Relaxed structures from a DFT study of Al on Ge's site at the perfect screw dislocation in Ge (Fd-3m)

They can include metastable forms and reference structures, such as a clean host or a free molecule. Learned potentials proposed many of the starting structures, and made any amorphous part.

The defect in the dipole's cell (AlGe575, charge -1), relaxed in r2SCAN:
576
Lattice="21.2816 -19.7002 2.0054 20.7081 19.7002 -2.014 0 0 16.0607" pbc="T T T"
Ge 30.166 10.251 -1.003
Ge 27.834 9.479 -0.773
Ge 13.867 6.904 -0.659
Ge 13.876 9.363 -0.724
Ge 25.522 6.194 -0.561
Ge 16.192 10.206 -0.583
Ge 23.175 10.286 -0.566
Ge 25.488 13.59 -0.606
Ge 18.554 6.139 -0.488
Ge 20.869 6.984 -0.477
Ge 20.858 9.443 -0.522
Ge 16.188 12.667 -0.549
Ge 23.167 12.748 -0.514
Ge 18.503 13.508 -0.472
Ge 18.587 3.682 -0.342
Ge 18.478 15.966 -0.335
Ge 20.783 16.823 -0.313
Ge 20.719 19.278 -0.056
Ge 16.446 0.386 -0.032
Ge 40.814 0.407 0.003
Ge 14.19 -0.473 0.05
Ge 5.838 0.473 0.084
Ge 30.068 0.549 0.288
Ge 25.749 -3.666 0.411
Ge 14.114 -2.937 0.374
Ge 5.713 2.922 0.374
Ge 36.076 3.626 0.4
Ge 33.761 2.759 0.523
Ge 28.067 -2.818 0.557
Ge 8.047 3.671 0.628
Ge 11.825 -6.296 0.748
Ge 11.835 -3.876 0.668
Ge 8.044 6.151 0.733
Ge 30.461 -6.971 0.871
Ge 31.351 6.97 0.879
Ge 31.354 9.432 0.95
Ge 10.365 9.421 1.008
Ge 9.472 -6.988 1.084
Ge 10.36 6.953 1.09
Ge 32.776 -6.168 1.23
Ge 28.997 6.278 1.215
Ge 12.7 10.193 1.235
Ge 32.775 -3.688 1.333
Ge 28.986 3.858 1.295
Ge 26.676 10.289 1.287
Ge 26.675 12.757 1.348
Ge 7.064 -2.774 1.44
Ge 12.753 2.799 1.406
Ge 15.051 6.109 1.4
Ge 17.364 9.402 1.442
Ge 24.349 9.472 1.424
Ge 15.013 13.483 1.446
Ge 22.042 6.168 1.538
Ge 17.371 6.943 1.493
Ge 24.357 7.012 1.458
Ge 19.68 10.244 1.485
Ge 19.669 12.703 1.53
Ge 21.983 13.547 1.519
Ge 4.75 -3.642 1.564
Ge 35.108 -2.937 1.589
Ge 26.707 2.919 1.588
Ge 15.071 3.648 1.552
Ge 10.754 -0.567 1.674
Ge 19.761 2.857 1.702
Ge 22.067 3.708 1.678
Ge 21.95 16.004 1.664
Ge 34.986 -0.488 1.877
Ge 26.632 0.455 1.912
Ge 17.539 -0.449 2.035
Ge 24.374 -0.4 1.994
Ge 2.295 0.434 1.984
Ge 12.971 0.371 1.965
Ge 19.842 0.403 1.983
Ge 37.304 0.377 1.985
Ge 6.973 -0.339 2.116
Ge 20.041 -16.837 2.275
Ge 22.347 -15.981 2.298
Ge 22.234 -3.703 2.305
Ge 17.593 -2.904 2.275
Ge 24.539 -2.847 2.349
Ge 22.316 -13.521 2.439
Ge 19.951 -7.002 2.44
Ge 15.287 -3.755 2.382
Ge 37.259 2.826 2.356
Ge 4.543 3.744 2.387
Ge 17.66 -12.764 2.479
Ge 24.633 -12.683 2.512
Ge 17.648 -10.301 2.53
Ge 19.97 -9.464 2.48
Ge 15.301 -6.213 2.524
Ge 22.268 -6.161 2.453
Ge 15.339 -13.605 2.569
Ge 24.628 -10.222 2.552
Ge 26.953 -6.924 2.623
Ge 10.626 -2.892 2.615
Ge 12.978 -9.498 2.733
Ge 26.949 -9.383 2.687
Ge 12.988 -7.047 2.741
Ge 29.309 -3.655 2.694
Ge 32.547 3.64 2.661
Ge 29.292 -6.129 2.815
Ge 9.199 3.008 2.764
Ge 32.547 6.11 2.804
Ge 30.096 0.594 2.93
Ge 9.103 0.598 3.048
Ge 30.175 10.265 3.018
Ge 33.982 -7.053 3.235
Ge 8.299 -6.13 3.164
Ge 30.197 3.003 3.215
Ge 11.548 6.115 3.171
Ge 8.315 -3.655 3.283
Ge 11.551 3.644 3.315
Ge 27.845 7.019 3.288
Ge 13.865 9.4 3.299
Ge 27.845 9.479 3.273
Ge 31.62 -2.892 3.362
Ge 13.872 6.934 3.364
Ge 16.191 10.215 3.433
Ge 23.172 10.277 3.447
Ge 25.484 13.577 3.397
Ge 18.547 6.13 3.525
Ge 25.523 6.201 3.462
Ge 20.863 6.976 3.534
Ge 20.854 9.435 3.49
Ge 16.181 12.674 3.467
Ge 23.165 12.738 3.498
Ge 18.496 13.517 3.546
Ge 36.282 -3.759 3.591
Ge 3.546 -2.837 3.633
Ge 16.263 2.819 3.619
Ge 25.541 3.743 3.591
Ge 38.589 -2.912 3.695
Ge 23.236 2.892 3.708
Ge 18.576 3.67 3.67
Ge 18.471 15.977 3.685
Ge 20.776 16.828 3.709
Ge 38.536 -0.455 3.935
Ge 27.968 -0.345 3.864
Ge 3.379 -0.394 3.986
Ge 21.005 -0.424 4.022
Ge 16.31 0.372 3.99
Ge 23.287 0.438 3.991
Ge 33.967 0.372 4.013
Ge 40.837 0.403 3.989
Ge 20.695 19.282 3.988
Ge 13.991 -0.49 4.099
Ge 5.636 0.461 4.067
Ge 23.524 -16.817 4.273
Ge 18.865 -16.023 4.32
Ge 18.759 -3.725 4.297
Ge 21.07 -2.879 4.281
Ge 31.751 -0.568 4.303
Ge 18.788 -6.177 4.437
Ge 25.741 -3.645 4.424
Ge 14.114 -2.939 4.389
Ge 5.709 2.924 4.391
Ge 36.07 3.648 4.43
Ge 18.837 -13.562 4.467
Ge 25.801 -13.498 4.527
Ge 21.154 -12.713 4.462
Ge 21.121 -10.247 4.498
Ge 23.453 -9.424 4.548
Ge 16.477 -7.031 4.517
Ge 23.448 -6.96 4.49
Ge 28.057 -2.78 4.541
Ge 14.168 -12.788 4.627
Ge 16.468 -9.493 4.552
Ge 25.769 -6.113 4.583
Ge 11.781 -3.689 4.644
Ge 33.751 2.801 4.572
Ge 28.126 -12.686 4.695
Ge 14.157 -10.331 4.687
Ge 28.138 -10.229 4.706
Ge 11.783 -6.169 4.749
Ge 7.989 3.861 4.685
Ge 7.998 6.282 4.764
Ge 30.467 -6.986 4.893
Ge 31.359 6.951 4.883
Ge 30.464 -9.448 4.962
Ge 10.366 9.429 5.027
Ge 31.358 9.418 4.961
Ge 9.467 -6.968 5.11
Ge 10.354 6.968 5.1
Ge 32.821 -6.298 5.229
Ge 29.044 6.15 5.244
Ge 32.83 -3.879 5.307
Ge 29.044 3.671 5.349
Ge 12.694 10.212 5.283
Ge 26.659 10.314 5.3
Ge 7.075 -2.816 5.421
Ge 15.049 6.092 5.412
Ge 24.344 9.471 5.44
Ge 26.658 12.77 5.368
Ge 12.763 2.76 5.452
Ge 17.37 6.937 5.509
Ge 24.348 7.012 5.474
Ge 17.363 9.399 5.456
Ge 19.682 10.242 5.498
Ge 19.674 12.703 5.541
Ge 15.015 13.485 5.472
Ge 21.99 13.55 5.531
Ge 4.756 -3.663 5.565
Ge 35.108 -2.942 5.601
Ge 26.711 2.92 5.604
Ge 15.08 3.624 5.571
Ge 22.034 6.171 5.552
Ge 9.072 0.551 5.689
Ge 19.753 2.857 5.713
Ge 22.059 3.713 5.689
Ge 21.961 16.01 5.674
Ge 35.184 -0.481 5.925
Ge 26.832 0.472 5.892
Ge 17.535 -0.458 6.003
Ge 6.856 -0.387 5.98
Ge 24.513 -0.392 6.003
Ge 19.819 0.402 5.971
Ge 37.44 0.37 6.006
Ge 12.855 0.325 6.128
Ge 2.288 0.438 6.057
Ge 20.048 -16.844 6.285
Ge 22.358 -16.002 6.297
Ge 22.247 -3.699 6.324
Ge 17.589 -2.912 6.286
Ge 19.95 -7.003 6.441
Ge 15.285 -3.763 6.402
Ge 24.557 -2.838 6.376
Ge 37.275 2.811 6.361
Ge 4.537 3.745 6.4
Ge 22.319 -13.551 6.459
Ge 17.668 -12.746 6.504
Ge 24.63 -12.683 6.527
Ge 17.662 -10.281 6.529
Ge 19.975 -9.45 6.511
Ge 15.305 -6.222 6.532
Ge 22.272 -6.158 6.476
Ge 15.35 -13.59 6.597
Ge 24.641 -10.219 6.577
Ge 26.949 -6.953 6.631
Ge 9.2 2.875 6.63
Ge 12.981 -9.499 6.72
Ge 26.965 -9.421 6.684
Ge 12.982 -7.037 6.705
Ge 29.27 -3.662 6.678
Ge 32.51 3.641 6.709
Ge 29.272 -6.133 6.821
Ge 10.628 -3.021 6.778
Ge 32.529 6.115 6.829
Ge 31.72 -0.614 6.945
Ge 30.173 10.251 7.026
Ge 10.725 -0.612 7.062
Ge 8.279 -6.127 7.189
Ge 31.622 -3.025 7.229
Ge 11.528 6.109 7.178
Ge 33.975 -7.031 7.303
Ge 8.277 -3.657 7.332
Ge 11.511 3.636 7.298
Ge 27.836 7.028 7.251
Ge 13.872 9.363 7.307
Ge 27.838 9.479 7.257
Ge 30.201 2.878 7.379
Ge 13.866 6.904 7.372
Ge 16.189 10.206 7.448
Ge 25.488 13.589 7.425
Ge 18.554 6.138 7.543
Ge 25.523 6.194 7.469
Ge 20.858 9.443 7.508
Ge 23.175 10.286 7.464
Ge 16.187 12.667 7.482
Ge 23.167 12.748 7.516
Ge 36.279 -3.758 7.605
Ge 3.568 -2.842 7.638
Ge 16.281 2.826 7.645
Ge 25.536 3.737 7.609
Ge 20.868 6.983 7.553
Ge 18.502 13.508 7.559
Ge 38.583 -2.91 7.722
Ge 23.228 2.891 7.714
Ge 18.587 3.68 7.689
Ge 18.477 15.966 7.695
Ge 20.783 16.822 7.719
Ge 33.849 0.324 7.876
Ge 38.532 -0.457 8.004
Ge 3.52 -0.394 8.008
Ge 20.981 -0.426 8.01
Ge 27.855 -0.384 8.027
Ge 16.448 0.38 7.999
Ge 23.281 0.433 7.956
Ge 40.813 0.407 8.034
Ge 20.719 19.277 7.975
Ge 14.191 -0.475 8.08
Ge 5.837 0.473 8.115
Ge 23.512 -16.806 8.303
Ge 18.864 -16.027 8.328
Ge 18.756 -3.736 8.316
Ge 21.062 -2.88 8.29
Ge 30.07 0.554 8.318
Ge 25.758 -3.658 8.442
Ge 14.118 -2.94 8.404
Ge 5.712 2.922 8.403
Ge 36.074 3.627 8.429
Ge 18.859 -13.577 8.472
Ge 25.802 -13.496 8.545
Ge 21.155 -12.715 8.453
Al 21.146 -10.261 8.508
Ge 16.473 -7.035 8.535
Ge 23.471 -6.973 8.501
Ge 18.792 -6.196 8.455
Ge 14.154 -12.773 8.645
Ge 16.486 -9.496 8.568
Ge 23.457 -9.422 8.56
Ge 25.774 -6.114 8.594
Ge 28.073 -2.81 8.588
Ge 33.761 2.759 8.554
Ge 14.156 -10.304 8.705
Ge 11.838 -3.877 8.698
Ge 8.045 3.672 8.659
Ge 28.117 -12.663 8.762
Ge 28.125 -10.209 8.755
Ge 11.829 -6.297 8.777
Ge 8.043 6.152 8.762
Ge 30.461 -6.971 8.902
Ge 31.352 6.97 8.908
Ge 30.462 -9.439 8.981
Ge 10.36 9.421 9.041
Ge 31.36 9.432 8.981
Ge 9.474 -6.988 9.114
Ge 10.358 6.953 9.121
Ge 28.998 6.279 9.246
Ge 32.775 -6.168 9.26
Ge 28.987 3.858 9.325
Ge 12.697 10.194 9.267
Ge 26.677 10.288 9.316
Ge 32.775 -3.688 9.363
Ge 12.753 2.798 9.435
Ge 15.05 6.108 9.429
Ge 26.676 12.756 9.378
Ge 7.064 -2.775 9.47
Ge 17.371 6.943 9.523
Ge 24.357 7.012 9.488
Ge 17.363 9.402 9.472
Ge 24.35 9.471 9.453
Ge 19.679 10.244 9.515
Ge 15.013 13.484 9.477
Ge 21.983 13.546 9.55
Ge 4.75 -3.643 9.594
Ge 35.108 -2.937 9.618
Ge 26.708 2.92 9.619
Ge 15.071 3.646 9.581
Ge 22.042 6.167 9.568
Ge 19.669 12.702 9.561
Ge 10.754 -0.568 9.704
Ge 19.761 2.856 9.733
Ge 22.067 3.707 9.708
Ge 21.95 16.003 9.695
Ge 34.986 -0.488 9.907
Ge 26.632 0.456 9.942
Ge 24.374 -0.4 10.025
Ge 2.295 0.433 10.022
Ge 12.971 0.37 9.995
Ge 19.842 0.402 10.012
Ge 37.304 0.377 10.015
Ge 17.541 -0.455 10.067
Ge 6.973 -0.34 10.146
Ge 20.043 -16.838 10.302
Ge 22.352 -15.989 10.336
Ge 22.234 -3.71 10.334
Ge 17.597 -2.912 10.308
Ge 22.311 -13.537 10.446
Ge 15.289 -3.758 10.414
Ge 24.538 -2.847 10.377
Ge 37.26 2.826 10.384
Ge 4.543 3.743 10.418
Ge 17.664 -12.757 10.498
Ge 24.624 -12.677 10.539
Ge 19.963 -9.47 10.507
Ge 19.945 -7.017 10.486
Ge 22.263 -6.169 10.472
Ge 15.345 -13.604 10.598
Ge 17.652 -10.291 10.576
Ge 24.648 -10.21 10.563
Ge 15.305 -6.216 10.552
Ge 10.626 -2.894 10.644
Ge 26.96 -9.382 10.726
Ge 26.956 -6.922 10.65
Ge 29.312 -3.652 10.725
Ge 32.547 3.64 10.691
Ge 12.987 -9.499 10.765
Ge 12.992 -7.048 10.772
Ge 29.293 -6.127 10.846
Ge 9.199 3.008 10.793
Ge 32.547 6.11 10.834
Ge 30.097 0.595 10.961
Ge 30.175 10.265 11.047
Ge 9.103 0.597 11.078
Ge 8.3 -6.131 11.193
Ge 30.197 3.004 11.246
Ge 11.548 6.115 11.2
Ge 33.981 -7.052 11.266
Ge 8.316 -3.656 11.313
Ge 11.552 3.643 11.345
Ge 27.845 7.019 11.318
Ge 13.865 9.4 11.329
Ge 27.845 9.479 11.303
Ge 31.621 -2.891 11.394
Ge 13.872 6.934 11.394
Ge 25.485 13.574 11.427
Ge 25.523 6.201 11.493
Ge 20.854 9.435 11.52
Ge 16.19 10.215 11.464
Ge 23.172 10.277 11.477
Ge 16.181 12.674 11.497
Ge 23.165 12.737 11.528
Ge 36.282 -3.757 11.622
Ge 16.263 2.818 11.648
Ge 25.54 3.743 11.621
Ge 18.546 6.13 11.555
Ge 20.863 6.976 11.564
Ge 18.496 13.517 11.576
Ge 38.59 -2.911 11.725
Ge 3.547 -2.841 11.665
Ge 23.236 2.892 11.739
Ge 18.576 3.67 11.699
Ge 18.471 15.977 11.715
Ge 20.777 16.828 11.739
Ge 27.968 -0.345 11.893
Ge 38.537 -0.452 11.966
Ge 3.381 -0.398 12.018
Ge 16.309 0.372 12.019
Ge 23.287 0.438 12.021
Ge 33.967 0.373 12.043
Ge 40.838 0.405 12.02
Ge 20.695 19.282 12.019
Ge 13.99 -0.491 12.13
Ge 21.005 -0.424 12.052
Ge 5.637 0.46 12.098
Ge 23.524 -16.817 12.31
Ge 18.865 -16.022 12.346
Ge 18.76 -3.725 12.339
Ge 21.069 -2.879 12.308
Ge 31.752 -0.567 12.334
Ge 14.114 -2.94 12.418
Ge 5.711 2.924 12.421
Ge 18.837 -13.561 12.486
Ge 25.801 -13.498 12.544
Ge 21.154 -12.712 12.471
Ge 21.121 -10.246 12.522
Ge 23.448 -6.96 12.509
Ge 18.789 -6.179 12.471
Ge 25.741 -3.645 12.452
Ge 36.07 3.648 12.458
Ge 16.467 -9.492 12.586
Ge 23.454 -9.424 12.556
Ge 16.477 -7.031 12.55
Ge 25.768 -6.113 12.61
Ge 28.057 -2.78 12.57
Ge 33.751 2.801 12.602
Ge 14.167 -12.787 12.654
Ge 28.125 -12.687 12.726
Ge 14.156 -10.33 12.73
Ge 28.138 -10.228 12.743
Ge 11.78 -3.689 12.674
Ge 7.991 3.86 12.716
Ge 11.783 -6.169 12.778
Ge 7.999 6.28 12.793
Ge 30.467 -6.986 12.923
Ge 31.357 6.951 12.913
Ge 30.464 -9.448 13
Ge 31.351 9.418 12.994
Ge 9.467 -6.968 13.141
Ge 10.355 6.967 13.13
Ge 10.368 9.429 13.059
Ge 32.821 -6.297 13.26
Ge 32.832 -3.876 13.338
Ge 29.042 6.149 13.275
Ge 12.696 10.212 13.315
Ge 26.658 10.313 13.33
Ge 29.043 3.67 13.379
Ge 15.05 6.092 13.441
Ge 26.658 12.769 13.398
Ge 7.075 -2.817 13.45
Ge 12.763 2.76 13.482
Ge 17.37 6.937 13.539
Ge 24.348 7.012 13.505
Ge 17.364 9.399 13.486
Ge 24.343 9.471 13.47
Ge 19.683 10.242 13.528
Ge 15.015 13.486 13.502
Ge 4.758 -3.666 13.595
Ge 35.111 -2.938 13.632
Ge 26.71 2.919 13.635
Ge 15.08 3.625 13.6
Ge 22.033 6.171 13.582
Ge 19.674 12.703 13.571
Ge 21.99 13.549 13.561
Ge 9.073 0.55 13.719
Ge 19.753 2.858 13.744
Ge 22.059 3.713 13.719
Ge 21.962 16.01 13.704
Ge 26.832 0.471 13.923
Ge 17.533 -0.452 14.035
Ge 35.187 -0.475 13.956
Ge 6.857 -0.388 14.01
Ge 24.513 -0.392 14.033
Ge 19.818 0.403 14
Ge 37.445 0.378 14.037
Ge 2.288 0.437 14.087
Ge 12.854 0.325 14.158
Ge 20.048 -16.841 14.312
Ge 22.354 -15.991 14.337
Ge 17.585 -2.905 14.317
Ge 15.282 -3.761 14.433
Ge 22.245 -3.693 14.353
Ge 24.557 -2.839 14.404
Ge 37.28 2.823 14.39
Ge 4.54 3.743 14.43
Ge 22.323 -13.53 14.469
Ge 17.662 -12.753 14.522
Ge 19.974 -9.456 14.537
Ge 19.957 -6.995 14.488
Ge 22.275 -6.153 14.495
Ge 15.343 -13.591 14.626
Ge 24.64 -12.69 14.553
Ge 17.651 -10.292 14.575
Ge 24.627 -10.23 14.583
Ge 15.301 -6.219 14.56
Ge 26.956 -9.42 14.722
Ge 12.979 -7.036 14.737
Ge 26.947 -6.953 14.657
Ge 29.269 -3.663 14.707
Ge 9.201 2.874 14.661
Ge 32.509 3.639 14.74
Ge 12.972 -9.497 14.753
Ge 10.627 -3.021 14.808
Ge 29.271 -6.134 14.852
Ge 32.525 6.114 14.86
Ge 31.721 -0.615 14.976
Ge 10.725 -0.612 15.093
Ge 8.278 -6.127 15.219
Ge 11.529 6.109 15.208
Ge 33.976 -7.031 15.333
Ge 31.621 -3.025 15.26
Ge 11.512 3.635 15.329
Ge 27.835 7.028 15.282
Ge 8.276 -3.657 15.362
Ge 30.199 2.875 15.409
Ge 36.279 -3.757 15.635
Ge 25.535 3.736 15.64
Ge 3.568 -2.843 15.666
Ge 16.28 2.83 15.675
Ge 23.228 2.891 15.744
Ge 38.583 -2.908 15.752
Ge 33.85 0.324 15.907
Ge 38.532 -0.455 16.035
Ge 3.521 -0.396 16.035
Ge 20.98 -0.423 16.04
Ge 23.281 0.434 15.986
Ge 27.851 -0.389 16.058
Ge 23.513 -16.804 16.333
Ge 18.754 -3.726 16.345
Ge 21.062 -2.878 16.321
Ge 18.876 -16.018 16.358
Ge 18.842 -13.56 16.503
Ge 21.157 -12.719 16.492
Ge 21.14 -10.259 16.538
Ge 23.448 -6.963 16.53
Ge 18.783 -6.186 16.485
Ge 25.806 -13.498 16.575
Ge 16.474 -9.491 16.6
Ge 23.46 -9.423 16.581
Ge 16.466 -7.031 16.566
Ge 25.769 -6.129 16.624
Ge 14.15 -12.775 16.675
Ge 14.145 -10.306 16.737
Ge 28.12 -12.665 16.792
Ge 28.123 -10.21 16.785
Ge 30.462 -9.439 17.012
